Q: What does PBEsol on HSE06 geometries give for the Al_Si defect in Si2N2O (Cmc2_1) (charge +1, spin 1, about C1 symmetry, nucleus: Si with 1 O at 1.60 Å and 3 N at 1.70 to 1.77 Å, 1.77 Å from the atom with the most spin)?
A: The ∫(ρ↑ − ρ↓) dV over the atom's Voronoi cell is 0.000 electrons.

Q: What does r2SCAN-D4/SMD//B3LYP-D4 give for the aqueous cleavage of the Si-Si bond of Si(OSiH3)(SiH3)2-SiH3 (a cluster model of silicon under its native oxide) by HF (3 further explicit waters, etchant at 1 mol/L, associative path) (remark: this method missed its lab check; the change with temperature is unreliable)?
A: The common logarithm of the transition-state theory (TST) rate per bond per second in 1 molar etchant at 80 °C is -2.9.

Q: What does DFT (r2SCAN) give for N on O's site next to interstitial H in cubic Y2O3 (Ia-3) (in its lowest form at each charge) (remark: the pair may not be bound; the supercell may bias an open shell's anisotropy; not checked against measurements)?
A: The lowest diagonal component of the elastic dipole tensor in its principal axes, for charge state +3 and a Fermi level at the valence band edge (positive if it swells the crystal) is 4.3 eV, the intermediate principal double-force moment of the defect (elastic dipole, positive = expansive), charge +3, Fermi level at the top of the valence band is 9.3 eV and the maximum principal elastic dipole, charge +3, E_F − E_VBM = 0 (positive for expansion) is 14.3 eV.

Q: What does r2SCAN-D4//ωB97X-D3(BJ) give for gaseous OsOF (name: fluorooxoosmium) (remark: not checked against measurements)?
A: The VIE is 9.25 eV, the E(neutral) − E(anion) with both at the neutral equilibrium geometry is 2.75 eV, the EA_ad is 2.80 eV and the E(neutral) − E(anion) at the anion's equilibrium geometry is 2.84 eV.

Task: estimate the detailed balance with unit sticking on optB88-vdW//rev-vdW-DF2 result for SiBrI3 adsorbed on Si-terminated TaSi2(10-12) (remark: the same calculation in rev-vdW-DF2 missed its lab check on binding energies; some starts fell apart, so it may be short-lived).
Answer: log₁₀ of the desorption rate coefficient in s⁻¹ at 200 °C 9.3, log₁₀ of the desorption rate coefficient in s⁻¹ at 300 °C 10.6 and log₁₀ of the desorption rate coefficient in s⁻¹ at 400 °C 11.5

Q: What does one-shot HSE06 on r2SCAN+rVV10 orbitals and geometries give for an unsupported (111) nanosheet comprising 5 cationic layers of orthorhombic Pca21-Hf0.5Zr0.5O2 (polar axis c, Hf and Zr in alternate planes, with 2 × (OH⁻ added on the positive face and H⁺ added on the negative face) per 45 Å² cell) (remark: not checked against measurements; it may have no barrier to the lower form; sensitive to the arrangement of H; only metastable; the k-mesh can miss a band edge)?
A: The χ (bulk CBM, P⁺ surface) is 0.73 eV and the electron affinity χ of the negatively poled surface, referenced to the bulk conduction band minimum is 0.45 eV.

Q: What does r2SCAN with HSE06 band edges give for Ta on Cd's site in zinc-blende CdS (F-43m) (in the growth that favours it most, with chemical potentials relative to the elements of -0.63 eV for Ta and 0 eV for Cd) (remark: not checked against measurements)?
A: The formation energy in the +2 charge state with the Fermi level at the valence band maximum is -1.14 eV and the formation energy in the +1 charge state with the Fermi level at the valence band maximum is 0.36 eV.

Task: estimate the scalar-relativistic MP2 result for a pair of neutral O and Ru atoms in vacuum (lowest electronic state found, spin-unrestricted) (remark: unlike r2SCAN's).
Answer: net unpaired electron count at an internuclear distance of 0.6 Å 0.00, net unpaired electron count at an internuclear distance of 1.3 Å 0.00, net unpaired electron count at an internuclear distance of 1.4 Å 0.00 and net unpaired electron count at an internuclear distance of 1.5 Å 0.00

Task: estimate the DFT (r2SCAN) result for a vacancy of O in α-Al2O3 (R-3c) (net spin 0 μB at charge 0 and 1 μB at charge -1) (remark: one charge is never the lowest (negative U); from an extrapolated curve; such values missed their lab check).
Answer: energy released on relaxing charge state -1 from the equilibrium geometry of charge state 0 to its own 1.52 eV and mean number of phonons emitted (Huang–Rhys factor) on relaxing in charge state -1 from the charge 0 geometry 35

Q: What does RPBE ΔSCF on r2SCAN+rVV10 geometries give for an O atom (bonded to H and C, and to Ru of the surface; donating an H bond to O) of intact adsorbed tBuOH on Ru(0001)-(2×2) with 0.25 ML of O in hcp sites (coverage 0.99 per nm²) (remark: its lab check passed, but had no case like this)?
A: The binding energy of the O 1s photoemission line (zero at the Fermi level, calibrated using one measured line) is 532.55 eV.

Q: What does ωB97M-V/C-PCM//B3LYP-D4 give for the reaction of water with Ge(OH)3-OSiH3 (SiGe oxide cluster model) that breaks the Ge–O bond in aqueous solution (3 further explicit waters, in pure water, associative path) (remark: this method missed its lab check)?
A: The reactant-complex free energy at 25 °C, referenced to the free reactants is 14.6 kJ mol⁻¹, the relative Gibbs energy of TS1 (Ge-O formation, 25 °C, separated reactants taken as zero) is 25.6 kJ mol⁻¹, the ΔG of the first intermediate (adduct) vs. separated reactants at 25 °C is 28.7 kJ mol⁻¹, the ΔG of the second intermediate vs. separated reactants (adduct, 25 °C) is 55.4 kJ mol⁻¹, the ΔG(INT3, adduct) vs. separated reactants at 25 °C is 40.9 kJ mol⁻¹ and the Gibbs free energy change from the separated reactants to the product complex at 25 °C is 28.0 kJ mol⁻¹.

Q: What does r2SCAN ΔSCF on r2SCAN+rVV10 geometries give for a C atom (in CH2O2; bonded to H and 2 O, and to C of the surface) of reacted HCOOH (turned into C2H5O2 (with CH3 from the slab, on Si)) on α-cristobalite SiO2(101) surface with 2.4 OSi(CH3)3 and 2.4 OH groups per nm² (coverage 0.61 per nm²) (remark: its lab check passed, but had no case like this; one of several forms of this termination; other products may be lower)?
A: The C 1s BE (vs. E_vac of the adsorbate-free surface, one-point calibration to experiment) is 292.91 eV.

Q: What does CCSD(T)//ωB97X-D3(BJ) give for electron-impact dissociative attachment of AsHBr gas forming AsBr and H⁻ (remark: not checked against measurements)?
A: The thermodynamic threshold (T = 0 K) is 2.00 eV.

Task: estimate the a collision-limit estimate on CCSD(T)//PBE0-D3(BJ) result for the gas-phase reaction Ni(CO)3(NMe3) → Ni(CO)2(NMe3) + CO (remark: not checked against measurements; the program warned about an electronic state).
Answer: log₁₀ of the upper-bound high-pressure-limit rate coefficient in s⁻¹ at 200 °C 5.6, log₁₀ of the upper-bound high-pressure-limit rate coefficient in s⁻¹ at 300 °C 7.9 and log₁₀ of the upper-bound high-pressure-limit rate coefficient in s⁻¹ at 400 °C 9.5

Task: estimate the LDA on r2SCAN+rVV10 geometries result for an unsupported (001) nanosheet comprising 6 cationic layers of orthorhombic Pbcn-HfO2 (indexed on a 4.9 × 5.7 × 5.2 Å cell, with 1 H2O taken up on each face per 28 Å² cell) (remark: not checked against measurements; sensitive to the arrangement of H).
Answer: size of the vacuum-level shift from one face to the other 0.01 eV

Task: estimate the RPBE on r2SCAN geometries result for one impact of a neutral 5 eV Cl atom on bare Si(100), with buckled dimers (p(2×2)) (incident along the normal, on a line that passes 1.79 Å from Si at the top and 0.84 Å from Si 1.4 Å below the top, slab at 0 K) (remark: not checked against measurements; one trajectory, not a mean).
Answer: lasting energy change (of the relaxed slab holding the Cl and whatever left it, at rest, over the untouched slab and the free projectile) -3.07 eV

Q: What does r2SCAN-D4//ωB97X-D3(BJ) give for the gas-phase dissociation AlCl(OMe) → AlCl + OCH3 (remark: not checked against measurements)?
A: The bond dissociation energy at 0 K is 2.93 eV.

Task: estimate the r2SCAN+rVV10 result for wurtzite Ga0.75Sc0.25N with 25% Al on the cation sublattice (stress-free, one quasi-random Ga24Sc12Al12N48 cell, single domain) (remark: not checked against measurements).
Answer: piezoelectric coefficient e33 1.76 C/m2, piezoelectric coefficient e31 -0.58 C/m2, piezoelectric coefficient e15 -0.27 C/m2 and e31,f -1.40 C/m2

Q: What does PBEsol on rescaled r2SCAN geometries give for a self-supporting film (orientation (111), thickness 0.23 nm) of TiAl (P4/mmm) (indices of the four-atom cell, 1 atomic layer) (remark: this method missed its lab check on elements' work functions)?
A: The work function is 4.46 eV.

Task: estimate the DFT (r2SCAN) result for an O atom (bonded to 3 In at 2.06 to 2.13 Å) in InGaZnO4 in the amorphous phase (defect-free, quenched sample 4) (remark: such values missed their lab check; a learned potential made the glass).
Answer: ¹⁷O quadrupole coupling C_Q (eQV_zz/h) 4.75 MHz and electric field gradient asymmetry parameter 0.41

Task: estimate the rev-vdW-DF2 result for the CuO(acac) adsorbate on Cu(111) (acac: acetylacetonate).
Answer: shortest bond between an Cu atom of the adsorbate and an Cu atom of the surface 2.50 angstrom, shortest O–Cu bond length between adsorbate and surface 1.99 angstrom, length of the longest C-C bond within the adsorbed species 1.51 angstrom, r_max(C–O), adsorbate-internal bonds 1.29 angstrom and r_max(Cu–O), adsorbate-internal bonds 1.84 angstrom

Q: What does DFT (PBEsol) give for SrHfO3 (perovskite, 8 f.u.) with 1 Y-for-Hf and 1 Ta-for-Hf substitutions (lowest arrangement found, stress-free, space group P-1, pseudocubic axes a ≤ b ≤ c, single domain at 0 K and fixed strain) (remark: the same calculation in r2SCAN+rVV10 missed its lab check)?
A: The smallest principal value of the zero-frequency dielectric tensor is 29.1, the middle principal value of the diagonalised static permittivity tensor is 37.0 and the largest eigenvalue of the static dielectric tensor is 42.9.

Task: estimate the HSE06 on r2SCAN geometries result for an O atom (bonded to 1 In, 1 Ga and 1 Zn; to 1 In, 1 Ga and 2 Zn without the defect; 3.96 Å from the defect) at interstitial H (charge -1; as H on metal; nearest metals Ga at 1.6 Å, Ga at 1.7 Å, Ga at 2.9 Å, Ga at 3.1 Å and Ga at 3.2 Å) in amorphous oxide with a metal composition of In:Ga:Zn = 1:4:1 (remark: such values missed their lab check; a learned potential made the glass; usually not the lowest form at this charge).
Answer: ¹⁷O quadrupole coupling C_Q (eQV_zz/h) 6.63 MHz

Q: What does DFT (r2SCAN) give for slip by 1/3[-12-10] on the (10-10) plane in BeO (P6_3mc) (between atomic planes 1.54 Å apart, under 2% tensile biaxial strain in the plane) (remark: not checked against measurements)?
A: The unstable stacking fault energy γ_usf with in-plane relaxation also allowed is 2422 mJ/m² and the u_max/u_slip on the γ-line, relaxed both normal to the plane and sideways is 0.5.

Task: estimate the LDA on r2SCAN geometries result for slip by 1/2[11-1] on (112) in RhAl (Pm-3m) (remark: not checked against measurements).
Answer: generalized stacking fault energy (GSFE) at the end of the slip path, relaxed only normal to the fault plane 1570 mJ/m²

Task: estimate the r2SCAN+rVV10 result for the tetragonal polymorph of HfO2 (P42/nmc) with 12.5% of its cation sites taken by La and 12.5% by Nb (stress-free, one quasi-random Hf24La4Nb4O64 cell) (remark: the tetragonal cell is distorted, and is tetragonal only on average).
Answer: effective coordination number of lanthanum 7.9, average bond length of La 2.426 angstrom, effective coordination number of hafnium 6.6, average bond length of Hf 2.142 angstrom, effective coordination number of niobium 4.4 and average bond length of Nb 1.923 angstrom

Q: What does DFT-LDA give for wurtzite AlN with 8.33% Lu on the cation sublattice ((0001) film at +2% biaxial strain, one quasi-random Al44Lu4N48 cell) (remark: not checked against measurements)?
A: The unit-cell edge length a is 3.202 angstrom and the cell parameter c is 4.893 angstrom.

Q: What does rev-vdW-DF2 give for solid Ni(C10H20N3S2)2 (C10H20N3S2 has SMILES CCN(CC)C(=S)N=C([S-])N(CC)CC) (molecular crystal, space group P-1, 2 formula units per primitive cell) (remark: this method missed its lab check on differences between like compounds)?
A: The ΔE_ZPE (gas minus crystal) is -3.9 kJ mol⁻¹.

Task: estimate the B2GP-PLYP-D3(BJ)//ωB97X-D3(BJ) result for the gas-phase dissociative ionization e⁻ + TaF4(NHtBu) → TaF3(NHtBu) + F⁺ + 2 e⁻ (remark: not checked against measurements).
Answer: thermodynamic threshold (T = 0 K) 23.58 eV

Q: What does DFT (r2SCAN) give for H at an interstitial site in amorphous In-Ga-Zn oxide (In:Ga:Zn = 1:3:2 at. ratio) (168-atom sample no. 7) (remark: a learned potential made the glass; the activation energy is too high, to judge by measurements)?
A: The minimax barrier for long-range diffusion starting at the lowest-energy site, charge state +1 is 1.11 eV.

Task: estimate the HISS result for nitrogen substituting for oxygen in amorphous indium gallium zinc oxide (In:Ga:Zn = 4:1:1) (at an O site originally bonded to In at 2.07 Å, In at 2.10 Å, In at 2.23 Å, Fermi level at the conduction band minimum, against ½N2 and ½O2) (remark: a learned potential made the glass; not checked against measurements, and a related check on crystals missed; a single hole may be bound too weakly; one site in one model).
Answer: charged-state formation energy (q = 0) 4.79 eV

Q: What does LC-ωPBE-D3(BJ)/SMD//B3LYP-D4 give for OH⁻-induced splitting of MoO2(OH)-OMoO2OH (MoO3 model cluster) at its Mo–O bond under aqueous conditions (3 further explicit waters, etchant at 1 mol/L, hydrolysis) (remark: this method missed its lab check; includes the metal's uptake of water; the metal may hold too few waters; forms with a further bridge, which can be much lower, were left out)?
A: The reactant-complex free energy at 25 °C, referenced to the free reactants is -85.8 kJ mol⁻¹, the Gibbs energy of activation Δ‡G from separated reactants (molybdenum–oxygen bond cleavage, T = 25 °C) is -59.8 kJ mol⁻¹ and the Gibbs free energy change from the separated reactants to the product complex at 25 °C is -69.4 kJ mol⁻¹.